DFT results

Q: What does DFT-LDA give for ordered Ge0.25Si0.75 in P3m1?
A: The calculated lowest direct band-gap energy E_dir is 0.620 eV.